First-principles data

r²SCAN on r²SCAN+rVV10 geometries run on clean Ge(100)-p(2×2) with buckled dimers, surface Ge atom (bonded to 3 Ge, and to C of the adsorbate; 0.4 Å below the adsorbate-free surface's top heavy atom) beside reacted ZnEt2 (split into C2H5Zn (on Ge) and C2H5 (on Ge)), areal coverage of 0.78 per square nanometer (remark: other products may be lower) finished: ground-state q_Bader(Ge) = 0.42 e, net Bader charge of the core-ionized germanium atom, core-hole charge included = 0.08 e